Computed values

* Mo$_2$CoAs$_3$ (molybdenum cobalt arsenide) [#194]: DFT-r2SCAN modulus of rigidity (G) 109 GPa, tensile modulus 272 GPa
* Ba$_2$IF$_3$ [#129]: DFT-r2SCAN calculated bandgap energy 4.70 eV